cubic ordered NiGa0.5Al0.5 (Fm-3m), hydrogen at an interstitial site | r2SCAN | change in total magnetic moment of the cell on adding one H atom 0.00 Bohr magnetons
monoclinic LaNi2In2 (C2/m), hydrogen at an interstitial site | r2SCAN | change in total magnetic moment of the cell on adding one H atom 0.00 Bohr magnetons